DFT results

## amorphous HfO2 with 6.7 OH per nm², reaction Ru(tmm)(CO)3 → Ru(tmm)(CO)2* + CO (Ru(tmm)(CO)3 = tricarbonyl(trimethylenemethane)ruthenium) at a full inhibitor layer of (dimethylamino)trimethylsilane (bound by SiMe3(NMe2) + H* → SiC3H9* + C2H7N; 2.5 per nm²), 1.19 nm² cell
HSE06-D3(BJ)//r2SCAN+rVV10 results
remark: not checked against measurements; a higher saddle may lie on the way; an unconfirmed saddle; one patch of a glass that a learned potential made
ETS relative to the separated reactants: 2.33 eV
activation barrier from the adsorbed state: 3.10 eV
ΔETS = ETS(with inhibitor) − ETS(without inhibitor), best site on each surface: 1.61 eV

## clean Ru(0001) surface, reaction Ru(C6H6)(chd) → Ru(chd)* + C6H6* (Ru(C6H6)(chd) = (benzene)(1,3-cyclohexadiene)ruthenium) at a full inhibitor layer of butanethiol (bound by BuSH → C4H9S* + ½ H2; 5.7 per nm²), 1.57 nm² cell
optB88-vdW//r2SCAN+rVV10 results
remark: not checked against measurements; a surface atom is drawn up, over an unknown barrier; the top may be a constrained point on the way into the layer
ETS relative to the separated reactants: 6.61 eV
ΔETS = ETS(with inhibitor) − ETS(without inhibitor), best site on each surface: 9.00 eV

## non-crystalline SiO2 with 4.1 surface OH groups per square nanometer, reaction O-[C5H15N2Si]* + Hf(NMe2)4 → O-Hf(NMe2)3* + [C5H15N2Si]NMe2 (Hf(NMe2)4 = tetrakis(dimethylamido)hafnium) at a full inhibitor layer of tris(dimethylamino)(methyl)silane (bound by SiMe(NMe2)3 + H* → SiC5H15N2* + C2H7N; 1.4 per nm²), 1.45 nm² cell
r2SCAN+rVV10 results
remark: not checked against measurements; from a constrained structure, not a true saddle; one patch of a glass that a learned potential made; the slab has a lower form; the true top may be higher
ETS relative to the separated reactants: 0.48 eV
activation barrier from the adsorbed state: 1.43 eV

## clean Cu(111) surface, reaction HfCp(NMe2)3 → C11H22HfN3* + H* (by C-H scission; HfCp(NMe2)3 = (cyclopentadienyl)tris(dimethylamido)hafnium) at a full inhibitor layer of ethanol (bound by EtOH → C2H5O* + ½ H2; 4.7 per nm²), 1.48 nm² cell
rev-vdW-DF2//r2SCAN+rVV10 results
remark: not checked against measurements; the inhibitors move aside, over an unknown barrier
ETS relative to the separated reactants: 0.88 eV
activation barrier from the adsorbed state: 1.30 eV
ΔETS = ETS(with inhibitor) − ETS(without inhibitor), best site on each surface: 1.22 eV

## non-crystalline Al2O3 with 7.2 surface OH groups per square nanometer, reaction O-H* + HfCl4 → O-HfCl3* + HCl at a full inhibitor layer of acetylacetone (enol) (bound by Hacac + OH* → C5H7O2* + H2O; 3.6 per nm²), 1.11 nm² cell
rev-vdW-DF2//r2SCAN+rVV10 results
remark: not checked against measurements; one patch of a glass that a learned potential made; the slab has a lower form
ETS relative to the separated reactants: 0.92 eV
activation barrier from the adsorbed state: 2.34 eV
ΔETS = ETS(with inhibitor) − ETS(without inhibitor), best site on each surface: 2.25 eV
E(adsorbed products) − E(separated reactants): 0.73 eV
ΔE, separated reactants → separated products: 0.52 eV

## clean W(110) surface, reaction Hf(NMe2)4 → C8H23HfN4* + H* (by C-H scission; Hf(NMe2)4 = tetrakis(dimethylamido)hafnium) at a full inhibitor layer of trimethoxy(phenyl)silane (bound by SiPh(OMe)3 → SiC9H13O3* + ½ H2; 1.3 per nm²), less one molecule per cell,, 1.48 nm² cell
rev-vdW-DF2//r2SCAN+rVV10 results
remark: not checked against measurements
ETS relative to the separated reactants: -2.00 eV
activation barrier from the adsorbed state: 0.36 eV
ΔETS = ETS(with inhibitor) − ETS(without inhibitor), best site on each surface: 1.04 eV
E(adsorbed products) − E(separated reactants): -3.37 eV

## a-Si3N4 with an areal density of 4.3 per nm² for NH2 and 4.3 per nm² for NH, reaction [C2H3O2]* + HfCpCl3 → Cl* + [C2H3O2]Hf(C5H5)Cl2 (HfCpCl3 = trichloro(cyclopentadienyl)hafnium) at a full inhibitor layer of acetic acid (bound by AcOH + NH2* → C2H3O2* + NH3; 4.3 per nm²), less one molecule per cell,, 1.16 nm² cell
ωB97M-V//r2SCAN+rVV10 results
remark: not checked against measurements; its edge-sharing tetrahedra may be unusually reactive; one patch of a glass that a learned potential made; the slab has a lower form
ETS relative to the separated reactants: 0.34 eV
activation barrier from the adsorbed state: 2.05 eV
E(adsorbed products) − E(separated reactants): -0.84 eV
ΔE, separated reactants → separated products: 0.15 eV